Relaxed structures from a DFT study of an O vacancy near the interface of amorphous SiO2 on β-Ga2O3(010)

They can include metastable forms and reference structures, such as a clean host or a free molecule. Learned potentials proposed many of the starting structures, and made any amorphous part.

A periodic cell (Ga64O175Si40), relaxed in r2SCAN:
279
Lattice="12.2476 0 0 -2.7362 11.2917 0 0 0 24.9266" pbc="T T T"
O 1.221 3.093 0.189
O 8.728 5.109 0.356
Ga 9.806 6.686 0.441
O 9.93 2.703 0.47
Ga 6.731 5.12 0.538
O 7.678 10.49 0.549
Ga 4.094 0.901 0.687
Ga 0.205 4.518 0.658
O 6.103 1.323 0.819
O 5.256 4.184 0.756
O 4.587 7.03 0.797
O 8.417 8.037 0.763
O 3.949 9.597 0.793
O 1.109 6.092 0.897
O 2.196 0.646 1.024
O 0.576 8.778 0.995
Ga 5.55 10.342 0.981
Ga -2.182 11.194 1.008
Ga 2.872 6.395 1.222
O -1.507 6.791 2.039
O -0.73 4.106 2.243
Ga 0.4 7.433 2.222
Ga 2.87 9.523 2.223
O -2.231 9.76 2.189
O -0.026 1.161 2.318
Ga 4.453 3.816 2.276
O 6.927 5.892 2.296
O 6.327 8.923 2.347
Ga 7.078 1.517 2.401
O 3.759 2.118 2.358
O 7.825 3.206 2.389
Ga 9.741 3.374 2.419
Ga 5.653 7.198 2.41
O 1.764 10.944 2.36
O 8.355 0.179 2.49
Ga 1.855 1.766 2.468
O 3.147 5.112 2.504
O 2.427 7.688 2.528
Ga 8.269 9.056 2.476
Ga 9.87 6.547 3.694
Ga -1.089 9.919 3.706
Ga 11.222 0.865 3.805
Ga 0.255 4.28 3.831
Ga 7.233 4.554 3.769
O 9.237 4.801 3.755
O 8.585 7.856 3.849
O 0.027 8.481 3.791
O 3.951 9.629 3.829
O 2.25 0.386 3.893
Ga 4.276 0.661 3.891
O 6.097 1.29 3.921
O 10.011 2.239 3.866
O 1.51 2.949 3.874
O 5.408 3.977 3.866
O 0.852 6.033 3.863
O 4.716 6.915 3.934
Ga 5.775 10.201 3.927
O 7.817 10.41 3.865
Ga 2.857 6.31 4.009
O -1.476 6.704 5.298
O -2.066 9.673 5.291
O 8.352 0.062 5.439
O -0.075 1.065 5.375
Ga 7.12 1.424 5.431
Ga 1.755 1.682 5.376
O 3.742 1.953 5.369
O 7.744 3.17 5.356
Ga 9.711 3.421 5.385
Ga 4.371 3.718 5.375
O -0.708 4.025 5.383
O 3.136 5.084 5.448
O 7.005 5.677 5.365
Ga 5.776 7.033 5.436
Ga 0.354 7.321 5.361
O 2.344 7.605 5.424
O 6.347 8.822 5.372
Ga 8.349 9.073 5.38
Ga 2.974 9.37 5.355
O 1.709 10.701 5.396
O 9.191 4.708 6.841
Ga 9.775 6.474 6.835
Ga -1.069 9.83 6.841
O 2.251 0.315 6.89
Ga 4.235 0.57 6.922
Ga 11.18 0.841 6.904
O 6.068 1.137 6.912
O 9.944 2.184 6.86
O 1.523 2.838 6.871
O 5.347 3.864 6.93
Ga 0.3 4.199 6.942
Ga 7.194 4.439 6.872
O 0.886 5.96 6.911
O 8.556 7.851 6.85
O 0.098 8.428 6.915
O 3.974 9.543 6.905
Ga 5.821 10.118 6.898
O 7.842 10.37 6.885
Ga 2.898 6.248 6.971
O 4.764 6.856 6.953
Ga 1.75 1.621 8.341
O 7.662 3.058 8.34
Ga 9.722 3.33 8.345
Ga 8.348 9.059 8.346
O 8.352 0.044 8.399
O -0.073 0.982 8.446
O 3.745 1.883 8.408
O 6.94 5.596 8.436
O -1.522 6.608 8.417
O 2.354 7.559 8.411
O 6.358 8.813 8.412
Ga 2.962 9.311 8.436
O -2.072 9.617 8.383
Ga 7.038 1.326 8.456
Ga 4.363 3.665 8.505
O -0.695 3.955 8.457
O 3.181 5.069 8.467
Ga 5.789 7.021 8.486
Ga 0.347 7.176 8.451
O 1.699 10.647 8.471
O 9.144 4.582 9.674
O 1.49 2.785 9.792
O 8.539 7.788 9.805
O 10.065 2.192 9.931
Ga 7.123 4.336 9.899
O 0.919 5.884 9.926
Ga 9.673 6.338 9.906
O 3.962 9.627 9.948
Ga -1.074 9.716 9.932
Ga 5.812 10.148 9.854
O 7.811 10.384 9.94
O 2.265 0.19 9.964
Ga 4.214 0.575 9.967
Ga 11.233 0.816 10.029
O 6.053 1.077 9.994
Ga 2.89 6.269 9.964
O 4.766 6.997 9.982
O -0.089 8.21 10.012
O 5.304 3.809 10.094
Ga 0.175 4.114 10.134
Ga 1.869 1.758 11.301
O 3.727 1.813 11.342
O 7.723 3.16 11.261
Ga 9.574 3.455 11.27
O 2.41 7.604 11.295
Ga 8.162 8.821 11.306
O 7.034 5.769 11.441
O -2.321 9.646 11.388
O 8.229 0.124 11.46
Ga 7.002 1.518 11.527
O 3.618 5.286 11.473
O 6.295 9.094 11.541
Ga 3.06 9.265 11.542
O 0.121 0.912 11.621
Ga 5.229 6.325 11.616
Ga 0.623 7.186 11.601
Ga 4.025 3.562 11.701
O 9.694 5.757 11.723
O 1.596 10.405 11.766
O 1.955 3.287 12.439
Si 8.293 6.178 12.5
Si -2.215 10.839 12.491
Si 0.56 4.154 12.612
Si 5.568 10.181 12.568
O 0.594 5.735 12.747
O -0.055 8.514 12.678
O 9.869 2.51 12.776
O 8.274 7.746 12.765
O -0.675 11.095 12.907
O 5.979 1.56 12.993
O 4.132 9.627 12.951
Si 0.551 9.952 12.972
O 5.039 6.628 13.378
O 4.922 3.922 13.52
O 9.033 10.482 13.67
O -0.183 3.39 13.843
O 6.431 10.673 13.811
O 8.23 5.328 13.852
Si 5.846 2.618 14.163
Si 10.646 2.678 14.166
Si 4.619 5.428 14.344
O 1.125 9.945 14.485
Si 7.793 10.944 14.626
O 7.273 3.095 14.71
O 10.774 1.221 14.902
O 3.077 5.413 14.864
Si 8.353 4.25 15.046
O 9.822 3.629 15.181
O 4.985 2.024 15.371
O 5.647 5.382 15.572
O 1.364 7.447 15.583
Si 1.314 9.071 15.835
O 7.708 9.995 15.92
Si 2.382 6.263 16.081
O 7.156 7.41 16.389
O 8.014 4.948 16.46
O 2.725 9.504 16.49
O 5.237 9.183 16.555
Si 6.718 5.889 16.675
O 3.652 7.042 16.745
Si 6.813 8.939 16.765
Si 4.619 2.132 16.925
O 0.197 9.463 16.945
O 3.116 1.562 17.048
O 1.652 5.239 17.133
Si 3.872 8.6 17.163
O 4.67 3.671 17.433
O 5.617 1.283 17.885
O 6.146 5.661 18.18
O 7.052 9.115 18.334
O 0.854 1.931 18.363
O 10.57 2.203 18.426
Si 2.378 1.437 18.476
O 8.016 2.033 18.535
Si 0.043 9.7 18.545
O 8.822 11.027 18.456
Si 5.291 4.408 18.749
Si 1.113 5.471 18.67
O -0.497 5.376 18.793
O 3.759 8.595 18.786
O 1.606 6.979 18.941
O -0.398 11.195 18.924
Si 11.77 1.267 18.95
O -1.113 8.69 19.022
Si 6.53 1.788 19.132
Si 9.287 2.703 19.27
Si 7.892 10.018 19.34
O 9.406 4.307 19.419
O 1.396 9.474 19.406
O 3.165 2.365 19.535
O 6.109 3.291 19.592
Si 2.396 8.217 19.592
O 1.644 4.464 19.834
O 4.133 4.863 19.773
Si 10.583 5.299 19.916
O 9.867 6.717 20.121
Si 10.182 8.28 20.24
O 8.782 9.046 20.241
Si 3.033 3.782 20.325
O 6.938 10.855 20.34
O 6.412 0.748 20.357
O 11.69 1.187 20.586
O 9.284 2.121 20.783
O 2.669 7.822 21.12
Si 10.194 0.851 21.209
O -0.99 4.917 21.36
O -1.379 8.67 21.65
Si 5.74 0.396 21.799
O 4.226 0.945 21.826
O 3.241 3.425 21.889
O 3.211 10.117 22.116
Si 2.857 8.595 22.523
O 10.091 0.573 22.748
Si 3.439 2.022 22.777
Si 11.105 4.248 22.809
O 6.551 1.203 22.941
O -0.219 2.928 22.883
O 1.915 1.466 22.984
O 9.532 3.826 22.969
O 4.087 7.771 23.243
Si -1.878 8.724 23.171
O 8.818 9.297 23.346
O 1.515 8.446 23.418
O 10.322 7.249 23.772
Si 0.774 2.122 23.88
O -0.879 9.687 24.002
O 6.383 6.294 24.06
O 4.081 2.21 24.216
O -0.899 5.012 24.229
Si 5.29 7.446 24.242
O 6.221 8.833 24.334
Si 7.011 1.538 24.409
O 7.498 3.11 24.393
O -0.147 0.889 24.509
Ga 10.203 0.934 24.487
Si 8.999 3.702 24.466
Si 0.709 9.437 24.473
O 1.529 10.787 24.453
Si 7.822 9.093 24.578
O 8.334 0.609 24.765

A periodic cell (Ga64O175Si40, charge +2), relaxed in r2SCAN:
279
Lattice="12.2476 0 0 -2.7362 11.2917 0 0 0 24.9266" pbc="T T T"
O 1.224 3.049 0.328
O 8.701 5.08 0.341
Ga 9.87 6.606 0.335
O 9.921 2.687 0.498
Ga 6.729 5.156 0.51
O 7.744 10.464 0.573
Ga 4.101 0.884 0.65
O 5.288 4.174 0.738
Ga 0.192 4.507 0.692
O 8.443 7.995 0.725
O 6.107 1.279 0.798
O 4.579 7.011 0.791
O 3.915 9.554 0.777
O 1.111 6.075 0.891
O 2.202 0.602 0.986
O 0.655 8.781 0.983
Ga 5.518 10.293 0.967
Ga -2.17 11.127 0.97
Ga 2.874 6.371 1.218
O -1.493 6.768 1.982
Ga 4.465 3.791 2.241
Ga 0.396 7.427 2.179
Ga 2.829 9.482 2.198
O -2.221 9.716 2.182
O -0.035 1.113 2.28
Ga 1.823 1.811 2.336
O 3.747 2.104 2.325
O -0.762 4.092 2.254
O 6.919 5.885 2.293
O 6.32 8.893 2.335
O 1.764 10.929 2.336
Ga 7.063 1.477 2.385
O 7.81 3.168 2.403
Ga 9.719 3.331 2.412
Ga 5.632 7.178 2.409
Ga 8.275 9.008 2.429
O 8.345 0.142 2.478
O 3.154 5.08 2.492
O 2.419 7.646 2.544
Ga 9.873 6.511 3.63
Ga 7.221 4.546 3.725
Ga -1.088 9.901 3.68
Ga 11.217 0.815 3.761
O 1.496 2.925 3.812
Ga 0.242 4.253 3.809
O 9.222 4.769 3.755
O 8.581 7.811 3.816
O 0.031 8.458 3.766
O 3.946 9.588 3.81
O 2.247 0.363 3.854
Ga 4.255 0.638 3.855
O 6.085 1.259 3.913
O 10.002 2.191 3.861
O 5.408 3.947 3.85
O 0.86 5.99 3.879
O 4.707 6.876 3.941
Ga 5.769 10.165 3.9
O 7.811 10.36 3.856
Ga 2.855 6.26 4.001
O -0.08 1.016 5.341
Ga 1.751 1.646 5.265
Ga 4.376 3.669 5.35
O -1.47 6.667 5.252
Ga 0.358 7.297 5.306
Ga 8.336 9.022 5.328
Ga 2.976 9.322 5.33
O -2.077 9.623 5.268
O 8.349 0.02 5.434
Ga 7.111 1.376 5.413
O 3.739 1.909 5.357
O 7.743 3.119 5.388
Ga 9.693 3.372 5.362
O -0.73 3.986 5.356
O 6.999 5.638 5.363
Ga 5.764 6.99 5.437
O 2.344 7.557 5.441
O 6.336 8.776 5.38
O 1.712 10.653 5.375
O 3.136 5.032 5.454
O 2.261 0.226 6.849
O 1.519 2.769 6.792
Ga 7.193 4.398 6.839
O 9.199 4.664 6.846
Ga 9.777 6.432 6.773
O 8.555 7.806 6.821
Ga -1.089 9.757 6.808
Ga 4.25 0.497 6.895
Ga 11.178 0.787 6.86
O 6.071 1.086 6.91
O 9.969 2.155 6.879
O 5.35 3.813 6.925
Ga 0.315 4.145 6.856
O 0.901 5.901 6.939
O 0.105 8.381 6.891
O 3.961 9.495 6.906
Ga 5.803 10.077 6.876
O 7.822 10.325 6.887
Ga 2.894 6.194 6.967
O 4.751 6.799 6.967
Ga 1.761 1.488 8.195
Ga 9.756 3.315 8.328
Ga 8.33 9.014 8.294
O 8.328 -0.001 8.425
O -0.093 0.943 8.427
O 3.775 1.79 8.392
O 7.697 2.988 8.395
O -0.637 3.942 8.438
O 6.941 5.552 8.429
O -1.514 6.581 8.368
Ga 0.349 7.162 8.4
O 6.337 8.759 8.42
Ga 2.947 9.258 8.427
O -2.084 9.565 8.367
Ga 7.002 1.274 8.462
Ga 4.346 3.58 8.471
O 3.169 4.995 8.5
Ga 5.772 6.964 8.492
O 2.345 7.497 8.455
O 1.681 10.583 8.486
O 1.641 2.7 9.577
O 9.164 4.59 9.619
Ga 0.551 4.096 9.844
Ga 9.66 6.366 9.832
O 8.498 7.774 9.784
Ga 5.781 10.062 9.831
Ga 7.18 4.293 9.851
Ga -1.099 9.658 9.918
O 7.777 10.363 9.949
O 2.231 0.133 9.957
Ga 4.153 0.501 9.996
Ga 11.203 0.778 9.999
O 6.002 1.031 10.026
O 5.407 3.676 10.03
O 0.938 5.85 9.989
Ga 2.923 6.202 10.003
O 4.753 6.92 10.01
O -0.122 8.136 10.01
O 3.934 9.558 9.966
O 10.244 2.318 10.062
Ga 1.727 1.756 11.161
O 7.825 3.136 11.333
Ga 9.578 3.618 11.259
Ga 8.125 8.819 11.28
O 3.522 1.857 11.405
O 2.387 7.489 11.387
O 9.917 9.584 11.385
O 8.226 0.167 11.523
Ga 6.995 1.514 11.5
O 3.675 5.06 11.476
O 6.989 5.687 11.472
O 6.248 9.1 11.534
Ga 3.02 9.189 11.549
O 0.089 0.842 11.601
Ga 0.55 7.173 11.611
Ga 4.445 3.404 11.657
O 0.804 3.458 11.713
O 9.634 5.733 11.65
Ga 5.188 6.258 11.656
O 1.583 10.403 11.735
Si 8.259 6.16 12.481
Si -2.219 10.781 12.482
Si 5.525 10.171 12.573
O 5.754 2.042 12.737
O 0.027 5.744 12.697
O 8.229 7.725 12.728
O -0.044 8.526 12.683
O 10.658 3.4 12.798
Si 0 4.196 12.909
O 4.067 9.676 12.942
O -0.7 11.075 12.915
Si 0.548 9.969 12.977
O 4.934 6.759 13.353
O 4.916 4.113 13.666
O 9.011 10.453 13.659
O 8.305 5.318 13.841
O 6.401 10.634 13.818
Si 5.794 2.793 14.182
Si 10.851 2.825 14.428
O 0.109 3.478 14.388
Si 4.576 5.609 14.412
O 1.144 9.985 14.471
Si 7.771 10.932 14.596
O 10.727 1.259 14.697
O 7.297 3.099 14.653
O 3.027 5.52 14.886
Si 8.324 4.284 15.075
O 5.02 2.019 15.334
O 9.78 3.619 15.284
O 5.655 5.658 15.592
O 1.316 7.504 15.608
Si 1.31 9.131 15.848
O 7.694 10.102 15.955
Si 2.323 6.322 16.133
O 7.968 4.99 16.46
O 7.294 7.516 16.542
O 5.236 9.139 16.493
O 2.736 9.554 16.468
Si 6.74 6.016 16.737
O 3.598 7.081 16.794
Si 6.807 9.033 16.819
Si 4.637 2.168 16.906
O 0.199 9.554 16.941
O 3.119 1.641 17.018
O 1.608 5.261 17.147
Si 3.863 8.641 17.168
O 4.749 3.724 17.363
O 5.62 1.31 17.862
O 6.157 5.724 18.216
O 0.85 1.998 18.343
O 10.56 2.267 18.41
O 6.911 9.347 18.371
Si 2.377 1.505 18.452
O 8.008 2.097 18.501
Si 0.033 9.764 18.548
O 8.831 11.104 18.531
Si 5.301 4.446 18.733
Si 1.101 5.511 18.697
O -0.504 5.404 18.823
O 3.747 8.669 18.785
O 1.595 7.029 18.91
O -0.39 11.268 18.909
Si 11.77 1.361 18.977
O -1.142 8.761 18.993
Si 6.53 1.819 19.116
Si 9.271 2.769 19.255
O 9.4 4.371 19.422
O 1.376 9.512 19.416
Si 7.868 10.107 19.394
O 3.174 2.43 19.501
O 6.093 3.317 19.579
Si 2.384 8.257 19.586
O 4.126 4.905 19.731
O 1.644 4.519 19.864
Si 10.585 5.34 19.955
O 9.902 6.766 20.164
Si 10.166 8.339 20.219
O 8.724 9.018 20.178
O 6.415 0.768 20.329
Si 3.041 3.831 20.322
O 6.982 10.927 20.456
O 11.683 1.349 20.611
O 9.239 2.188 20.763
O 2.664 7.808 21.097
Si 10.197 0.978 21.247
O -0.989 4.949 21.4
O -1.408 8.806 21.616
Si 5.734 0.397 21.764
O 4.232 0.981 21.801
O 3.266 3.459 21.879
O 3.171 10.11 22.056
Si 2.836 8.595 22.494
O 10.099 0.779 22.791
Si 3.459 2.054 22.765
O 6.568 1.145 22.926
Si 11.112 4.308 22.859
O 1.932 1.513 23.003
O -0.133 3.057 22.996
O 9.561 3.828 22.993
Si -1.914 8.75 23.134
O 4.073 7.801 23.239
O 8.786 9.328 23.323
O 1.483 8.44 23.376
O 10.259 7.242 23.649
Si 0.805 2.133 23.938
O 6.376 6.33 24.041
O -0.915 9.647 24.049
O 4.1 2.223 24.21
Si 5.271 7.469 24.237
O -0.954 5.077 24.315
Si 7.028 1.48 24.391
O 7.506 3.047 24.368
O 6.211 8.857 24.373
Si 0.705 9.431 24.444
O 1.514 10.786 24.398
O -0.127 0.889 24.505
Ga 10.224 0.917 24.549
Si 8.983 3.664 24.467
Si 7.831 9.075 24.578
O 8.348 0.551 24.772

A periodic cell (Ga64O175Si40, charge +1, net moment 1 μB), relaxed in r2SCAN:
279
Lattice="12.2476 0 0 -2.7362 11.2917 0 0 0 24.9266" pbc="T T T"
O 1.22 3.084 0.176
O 8.724 5.105 0.345
Ga 9.803 6.68 0.426
O 9.923 2.7 0.46
Ga 6.723 5.116 0.517
O 7.67 10.486 0.546
Ga 0.204 4.514 0.623
Ga 4.097 0.901 0.67
O 5.248 4.184 0.747
O 6.098 1.319 0.809
O 4.583 7.023 0.788
O 8.413 8.033 0.756
O 3.948 9.587 0.789
O 1.109 6.084 0.888
O 2.204 0.635 1.015
O 0.583 8.78 0.986
Ga 5.546 10.34 0.968
Ga -2.172 11.181 0.986
Ga 2.873 6.383 1.213
O -1.506 6.787 2.026
O -0.738 4.101 2.207
Ga 0.401 7.43 2.2
Ga 2.866 9.511 2.215
O -2.233 9.755 2.182
O -0.018 1.15 2.303
Ga 4.451 3.807 2.266
O 6.923 5.886 2.283
O 6.325 8.915 2.349
Ga 7.071 1.507 2.393
O 3.764 2.107 2.354
O 7.818 3.198 2.384
Ga 9.735 3.361 2.393
Ga 5.648 7.192 2.398
O 1.765 10.933 2.358
O 8.349 0.171 2.484
Ga 1.86 1.758 2.45
O 3.143 5.1 2.499
O 2.426 7.676 2.522
Ga 8.267 9.046 2.465
Ga 7.228 4.555 3.742
O 9.233 4.79 3.745
Ga 9.874 6.535 3.677
Ga -1.09 9.912 3.692
Ga 11.223 0.854 3.782
O 10.002 2.221 3.841
Ga 0.262 4.271 3.77
O 8.59 7.846 3.841
O 0.031 8.477 3.778
O 3.949 9.616 3.827
O 2.256 0.377 3.891
Ga 4.28 0.647 3.885
O 6.097 1.281 3.921
O 1.519 2.943 3.857
O 5.407 3.969 3.859
O 0.859 6.022 3.858
O 4.714 6.903 3.927
Ga 5.771 10.192 3.914
O 7.816 10.4 3.865
Ga 2.859 6.296 4
Ga 9.702 3.406 5.35
O -0.715 4.011 5.312
O -1.464 6.696 5.283
Ga 0.364 7.323 5.334
O -2.065 9.664 5.286
O 8.34 0.043 5.44
O -0.07 1.059 5.355
Ga 7.116 1.411 5.431
Ga 1.764 1.67 5.353
O 3.749 1.94 5.376
O 7.738 3.157 5.362
Ga 4.377 3.703 5.366
O 7.002 5.672 5.353
Ga 5.77 7.024 5.427
O 2.352 7.592 5.425
O 6.343 8.809 5.376
Ga 8.347 9.058 5.364
Ga 2.975 9.359 5.351
O 1.713 10.692 5.405
O 3.143 5.069 5.451
O 9.925 2.154 6.831
Ga 0.327 4.194 6.821
Ga 7.202 4.442 6.849
O 9.184 4.696 6.816
Ga 9.78 6.458 6.806
O 8.56 7.835 6.841
Ga -1.07 9.823 6.83
O 2.26 0.304 6.899
Ga 4.235 0.556 6.928
Ga 11.177 0.825 6.87
O 6.064 1.133 6.923
O 1.541 2.825 6.853
O 5.367 3.844 6.925
O 0.909 5.952 6.91
O 0.12 8.436 6.899
O 3.965 9.527 6.915
Ga 5.814 10.099 6.889
O 7.835 10.353 6.884
Ga 2.908 6.231 6.97
O 4.765 6.836 6.955
Ga 1.746 1.607 8.329
Ga 9.719 3.307 8.304
O -0.716 3.951 8.296
Ga 8.345 9.049 8.325
O 8.34 0.019 8.413
O -0.077 0.962 8.416
O 3.74 1.887 8.448
O 7.7 3.021 8.388
O 6.941 5.566 8.439
O -1.493 6.615 8.38
Ga 0.362 7.203 8.419
O 2.353 7.537 8.44
O 6.348 8.787 8.415
Ga 2.955 9.3 8.443
O -2.067 9.595 8.379
Ga 7.025 1.299 8.466
Ga 4.406 3.647 8.499
O 3.211 5.04 8.485
Ga 5.79 6.991 8.486
O 1.707 10.652 8.503
O 9.188 4.62 9.607
O 1.404 2.79 9.778
O 8.514 7.773 9.789
Ga 5.801 10.104 9.844
Ga 0.165 4.158 9.915
Ga 7.252 4.324 9.909
O 0.925 5.861 9.948
Ga 9.701 6.381 9.859
Ga -1.064 9.708 9.922
O 7.802 10.36 9.929
O 2.245 0.195 9.968
Ga 4.188 0.565 10.016
Ga 11.237 0.786 9.997
O 6.057 1.085 10.033
O 10.162 2.245 9.983
Ga 2.901 6.212 9.986
O 4.758 6.965 9.989
O -0.096 8.179 10.018
O 3.947 9.59 9.973
O 5.449 3.735 10.078
Ga 9.807 3.647 11.244
Ga 1.771 1.82 11.316
Ga 8.15 8.809 11.29
O 3.62 1.862 11.359
O 7.977 3.177 11.38
O 3.657 5.144 11.448
O 2.399 7.505 11.368
O -2.318 9.586 11.379
O 8.265 0.144 11.469
Ga 7.099 1.571 11.495
O 7.018 5.714 11.453
O 0.082 0.843 11.598
Ga 4.347 3.486 11.631
Ga 5.213 6.298 11.616
Ga 0.582 7.103 11.613
O 6.284 9.095 11.55
Ga 3.029 9.202 11.552
O 9.679 5.748 11.679
O 1.566 10.364 11.752
O 1.444 3.193 12.48
Si 8.284 6.153 12.485
Si -2.23 10.789 12.471
Si 5.552 10.187 12.564
O 0.226 5.589 12.667
O 8.253 7.717 12.743
O -0.04 8.443 12.699
O 5.9 1.776 12.829
O 10.897 3.271 12.823
O 4.106 9.659 12.937
O -0.701 11.033 12.911
Si 0.529 9.904 12.972
Si 0.277 4.073 13.099
O 4.97 6.668 13.35
O 4.895 3.974 13.543
O 8.998 10.445 13.644
O 8.274 5.295 13.835
O 6.401 10.715 13.81
Si 5.793 2.661 14.151
Si 4.565 5.479 14.34
Si 10.888 2.828 14.489
O 1.114 9.929 14.477
Si 7.782 10.948 14.6
O 7.231 3.088 14.7
O 0.056 3.603 14.675
O 10.803 1.248 14.789
O 3.024 5.444 14.853
Si 8.281 4.256 15.062
O 9.706 3.553 15.249
O 4.961 1.983 15.327
O 5.62 5.447 15.542
O 1.326 7.448 15.6
Si 1.286 9.075 15.844
O 7.68 10.051 15.922
Si 2.354 6.276 16.102
O 7.138 7.454 16.382
O 7.958 4.98 16.452
O 5.211 9.211 16.541
O 2.698 9.515 16.486
Si 6.672 5.942 16.671
O 3.637 7.062 16.73
Si 6.786 8.981 16.767
Si 4.608 2.117 16.897
O 0.167 9.479 16.942
O 3.105 1.556 17.027
O 1.652 5.236 17.148
Si 3.851 8.62 17.16
O 4.679 3.667 17.375
O 5.613 1.279 17.853
O 6.095 5.689 18.163
O 0.838 1.936 18.332
O 7.02 9.149 18.333
O 10.556 2.202 18.396
Si 2.361 1.441 18.457
O 8.005 2.039 18.507
Si 0.02 9.707 18.546
O 8.815 11.03 18.458
Si 5.264 4.408 18.713
Si 1.099 5.475 18.68
O -0.511 5.384 18.779
O 3.742 8.608 18.779
Si 11.76 1.275 18.939
O 1.593 6.986 18.935
O -0.419 11.204 18.919
O -1.135 8.695 19.017
Si 6.519 1.791 19.107
Si 9.275 2.71 19.245
Si 7.88 10.029 19.346
O 9.394 4.314 19.382
O 1.377 9.48 19.399
O 3.151 2.373 19.507
O 6.091 3.297 19.552
Si 2.38 8.225 19.589
O 4.103 4.859 19.731
O 1.619 4.466 19.845
Si 10.567 5.302 19.902
O 9.854 6.718 20.12
Si 10.164 8.282 20.238
O 8.758 9.038 20.234
O 6.403 0.757 20.337
Si 3.015 3.782 20.312
O 6.931 10.871 20.344
O 11.679 1.214 20.573
O 9.27 2.136 20.759
O 2.661 7.823 21.111
Si 10.185 0.874 21.202
O -1.006 4.903 21.339
O -1.393 8.684 21.642
Si 5.739 0.399 21.782
O 4.225 0.947 21.81
O 3.24 3.423 21.872
O 3.207 10.118 22.098
Si 2.85 8.599 22.512
O 10.083 0.604 22.741
Si 3.438 2.021 22.763
Si 11.097 4.242 22.79
O 6.552 1.201 22.926
O -0.222 2.926 22.873
O 1.914 1.463 22.97
O 9.525 3.818 22.957
O 4.078 7.774 23.236
Si -1.886 8.731 23.165
O 8.81 9.304 23.343
O 1.505 8.45 23.403
O 10.318 7.255 23.762
Si 0.771 2.115 23.865
O 6.376 6.294 24.046
O -0.888 9.692 24.004
O 4.08 2.21 24.202
O -0.905 5.016 24.205
Si 5.282 7.445 24.231
O 6.215 8.831 24.331
Si 7.007 1.535 24.397
O 7.489 3.109 24.386
O 1.532 10.786 24.442
O -0.148 0.882 24.497
Ga 10.201 0.931 24.483
Si 8.992 3.699 24.452
Si 0.707 9.439 24.461
Si 7.815 9.09 24.572
O 8.329 0.608 24.759
